Calculated properties

* cubic Nb6AlSn (Pm-3, cubic): DFT-PBEsol energy of formation -0.2 eV per atom
* o-hafnium(IV) oxide (Pca21, orthorhombic), (010) face, slab thickness = 10.0 Å: DFT-r2SCAN mean distance to the nearest neighbour 2.046 Å, distance between the film's outermost nuclei 9.195 Å, shortest distance between two atoms 1.956 Å
* KNaLi2Te2 (Pmma), (110) surface, 4.6 Å film: DFT-PBEsol mean distance to the nearest neighbour 2.815 Å, distance between the film's outermost nuclei 3.068 Å, shortest distance between two atoms 2.654 Å
* trigonal ordered W0.25Mo0.75SeTe (P3m1, trigonal), substitutional bismuth impurity at the tellurium site (site 1 of 4), on 1 of 12 sublattice sites: PBE+D3(BJ) calculated widest gap near the Fermi level 0.236 eV, calculated gap between filled and empty levels 0.000 eV
* trigonal Mg2ZnPAs (P3m1, trigonal), neutral phosphorus vacancy, 30-atom host supercell, chemical potentials taken from the elemental phases: DFT-PBE defect formation energy 2.7 eV
* AuBr (P42/ncm): HSE06@PBE calculated band gap 2.4 eV
* monoclinic Sb2SSeTe (Pm, monoclinic), nanosheet, 3L: r2SCAN+D3(BJ) (remark: doubtful) ionization potential 4.5 eV
* PtPdSe4 (P2/m), neutral Pd-on-Se antisite (next to 2 Pd and 1 Pt), 24-atom cell: rVV10 mean outward shift of the defect site's first shell of neighbours -0.039 Å, largest shift of a host atom 0.468 Å